According to HSE06, La in place of Hf in a stack of (010) monoclinic HfO$_2$ between (001) TiN electrodes (distance 2.8 Å to the electrode's outermost atomic plane, interface 1, bonds to 7 O, 9.4×10¹³ cm⁻²) (remark: one site in one model; only its sign was checked against measurements) has a shift of the electron barrier (positive if the effective work function rises) of 0.28 eV.